Computed values

In<sub>3</sub>As<sub>2</sub>N in Cmc2<sub>1</sub> by PBEsol+D3(BJ) (remark: doubtful: it includes the strain energy of another functional's geometry) → ΔH<sub>mix</sub> relative to InN (P63mc) and InAs (P63mc) 46.73 meV/atom